SrBaTe$_2$O$_8$ in R$\bar{3}$, No. 148 by DFT-PBEsol → electron effective mass 0.47 electron masses
TlBa$_2$RbI$_6$ in R3, No. 146 by r2SCAN+D4 → electron effective mass 1.30 electron masses
AuRbSe$_2$ in P4/mbm, No. 127 by mTASK → electron effective mass 0.76 electron masses
NaRb$_5$S$_2$Te in P4/mmm, No. 123 by TM → electron effective mass 0.39 electron masses
LuKO$_2$ in R3m, No. 160 by mBJ → electron effective mass 0.83 electron masses
Ti$_2$SnBa$_3$O$_9$ in P$\bar{3}$m1, No. 164 by DFT-r2SCAN (remark: doubtful) → electron effective mass 1.43 electron masses
Sc$_2$MgO$_4$ in R3m, No. 160 by DFT (LDA) → electron effective mass 0.95 electron masses
Al$_2$GeS in I$\bar{4}$2d, No. 122 by TASK → electron effective mass 0.31 electron masses
Be2Zn3Se4Te in Imm2 by DFT-r2SCAN → electron effective mass 0.19 electron masses
Hf2SnSiO8 in I-4m2 by WC → electron effective mass 0.55 electron masses
GaInS$_2$Se in Cmc2$_1$, No. 36 by DFT (LDA) → electron effective mass 0.15 electron masses
NaBaAgHfSe4 in I-4 by TM → electron effective mass 0.61 electron masses
LiCu3SSe in P3m1 by DFT-r2SCAN → electron effective mass 0.25 electron masses
BiLi$_2$SbO$_4$ in P2/m, No. 10 by TASK (remark: doubtful) → electron effective mass 0.46 electron masses
NaAgPtH6 in P312 by r2SCAN+rVV10 → electron effective mass 0.55 electron masses
ZnHgMgSe$_3$ in P3m1, No. 156 by DFT-PBEsol (remark: doubtful: the gap is so narrow that the bands may be inverted) → electron effective mass 0.04 electron masses
Cs3LaSc2S6 in Cm by DFT (LDA) (remark: doubtful) → electron effective mass 0.62 electron masses
HgMg$_4$Se$_2$Te$_3$ in Imm2, No. 44 by DFT-PBEsol → electron effective mass 0.13 electron masses
Mg$_6$GeO$_8$ in Fm$\bar{3}$m, No. 225 by mBJ → electron effective mass 0.46 electron masses
Se4I4Br3Cl in P1 by rVV10 → electron effective mass 0.73 electron masses
Sn$_2$Cd$_3$MgO$_8$ in R$\bar{3}$m, No. 166 by DFT-r2SCAN → electron effective mass 0.21 electron masses
KIF$_2$ in P6$_3$/mmc, No. 194 by PBEsol+D3(BJ) → electron effective mass 0.84 electron masses
AlGa$_4$ScN$_6$ in P3m1, No. 156 by OFR2 → electron effective mass 0.20 electron masses
CsRbK2Au2Sb2 in Pm by DFT (LDA) → electron effective mass 0.38 electron masses
MgTiRhTl in F-43m by LDA (VWN) → electron effective mass 1.22 electron masses
Mn$_2$GeSe$_4$ in I$\bar{4}$2m, No. 121 by DFT-r2SCAN (remark: doubtful: it relaxed to a cell whose proportions differ from the given one's by over 8%) → electron effective mass 0.89 electron masses
GeSiS$_2$Se$_2$ in C2, No. 5 by DFT (LDA) → electron effective mass 0.48 electron masses
Ba6Bi3IBr2 in C2/m by DFT-PBEsol (remark: doubtful) → electron effective mass 0.36 electron masses
AlCd$_2$AgTe$_4$ in I$\bar{4}$2m, No. 121 by DFT-r2SCAN → electron effective mass 0.12 electron masses
Mg3BeN2O in P4/mmm by DFT-r2SCAN → electron effective mass 0.28 electron masses
Al$_4$CdAs$_4$S in R3m, No. 160 by DFT-PBEsol (remark: doubtful) → electron effective mass 0.12 electron masses
Sn$_2$ZnBeAs$_4$ in I$\bar{4}$, No. 82 by HSE12 → electron effective mass 0.09 electron masses